We ran ωB97M-V//ωB97X-D3(BJ) on gaseous Mn(OH)(hfac)⁺ (cation of: (hexafluoroacetylacetonato)(hydroxo)manganese) and found that its ground-state spin multiplicity (2S + 1) is 5.
We ran ωB97M-V//ωB97X-D3(BJ) on gaseous Mo(NH2O)(acac)2(OH) (acac: acetylacetonate) and found that its spin multiplicity of the ground state is 3.
We ran ωB97M-V//ωB97X-D3(BJ) on gaseous MnCp(CO)2(N2)⁺ (cation of: dicarbonyl(cyclopentadienyl)(dinitrogen)manganese) and found that its ground-state spin multiplicity (2S + 1) is 2.
When gaseous Ni(C2H5)Cl is calculated with ωB97M-V//ωB97X-D3(BJ), the spin multiplicity of the ground state is 1.
We ran ωB97M-V//ωB97X-D3(BJ) on gaseous CoCpF and found that its spin multiplicity of the ground state is 4.
When gaseous CoH(cod)⁺ (rearranged, cation of: (1,5-cyclooctadiene)hydridocobalt) is calculated with ωB97M-V//ωB97X-D3(BJ) (remark: a ground state's spin is unsure; spin-contaminated), the ground-state spin multiplicity (2S + 1) is 2.
When gaseous Pt(OOH)F5 is calculated with ωB97M-V//ωB97X-D3(BJ) (remark: a species has a lower, rearranged form), the spin multiplicity of the ground state is 3.
When gaseous MnCp(CO)2(N2)⁻ (in loosely held pieces, anion of: dicarbonyl(cyclopentadienyl)(dinitrogen)manganese) is calculated with ωB97M-V//ωB97X-D3(BJ), the ground-state spin multiplicity (2S + 1) is 2.
When gaseous Fe(dmbd)(CO)3⁺ (cation of: tricarbonyl(2,3-dimethylbutadiene)iron) is calculated with ωB97M-V//ωB97X-D3(BJ), the ground-state spin multiplicity (2S + 1) is 2.
When gaseous Mo(OH)Cl3I is calculated with ωB97M-V//ωB97X-D3(BJ), the spin multiplicity of the ground state is 2.
When gaseous Ir(SiH3)2Cl3 is calculated with ωB97M-V//ωB97X-D3(BJ) (remark: a species has a lower, rearranged form), the spin multiplicity of the ground state is 1.
We ran ωB97M-V//ωB97X-D3(BJ) on gaseous Mn(PH2)Cp and found that its spin multiplicity of the ground state is 6.
We ran ωB97M-V//ωB97X-D3(BJ) on gaseous Co(SiCl3)(acac) (acac: acetylacetonate) and found that its spin multiplicity of the ground state is 4.
We ran ωB97M-V//ωB97X-D3(BJ) on gaseous Cu(OH)(iPr-amd)⁻ (rearranged, anion of: (N,N'-diisopropylacetamidinato)(hydroxo)copper) and found that its ground-state spin multiplicity (2S + 1) is 1.